Computed values

At the GGA-PBEsol level, In at the Al position (InAl) in Al4RhMg2Ge2 (space group C2/m) (1 of 16 replaced) shows an energy of substitution of 0.8 eV.
At the HSE level, VB (space group Pnma) shows a calculated bandgap of 0.0 eV. Measurements on VB (Cmcm) find a band gap of 0 eV (metallic, no gap).